Computed values

Zr6Ni2Si5Ge (P1), middle pair by r2SCAN => cell parameter a 5.303 Å, b-axis lattice constant 7.615 Å, lattice constant c 12.37 Å, minimum distance between the two germanium atoms 3.774 Å
Cu2CdGeS4 (I-42m) by r2SCAN => cell parameter a 5.501 Å, lattice constant c 10.46 Å
Cs2TeI4 (I4/mmm, No. 139), Bi substitutional on Te, 1 of 4 replaced by r2SCAN => cell parameter a 8.685 Å, lattice constant c 10.09 Å, average nearest-neighbor distance at the 4-coordinate dopant site 3.089 Å, relative variation of the volume per atom 0.626 %
Ti2PtPd (Cmmm, No. 65), Cd substitutional on Pd, 1 of 8 replaced by r2SCAN => cell parameter a 5.651 Å, b-axis lattice constant 7.743 Å, lattice constant c 2.821 Å, average nearest-neighbor distance at the 12-coordinate dopant site 2.842 Å, relative variation of the volume per atom 1.011 %
Ti3PtO (I4/mcm, No. 140) by r2SCAN => cell parameter a 5.672 Å, lattice constant c 8.427 Å
ScNi4Ga (F-43m, No. 216), Mn substitutional on Ni, 1 of 16 replaced by r2SCAN => cell parameter a 6.732 Å, average nearest-neighbor distance at the 6-coordinate dopant site 2.367 Å, relative variation of the volume per atom 1.339 %
MgLaAu4Zn2 (R-3m, No. 166), Li substitutional on Mg, 1 of 4 replaced by r2SCAN => cell parameter a 4.467 Å, lattice constant c 26.84 Å, average nearest-neighbor distance at the 8-coordinate dopant site 2.695 Å, relative variation of the volume per atom -0.980 %
Y2Ir3Si5 (C2/c, No. 15), Zn substitutional on Si (site 3 of 3), 1 of 20 replaced by r2SCAN => cell parameter a 12.92 Å, b-axis lattice constant 9.904 Å, lattice constant c 5.763 Å, average nearest-neighbor distance at the 5-coordinate dopant site 2.558 Å, relative variation of the volume per atom 0.094 %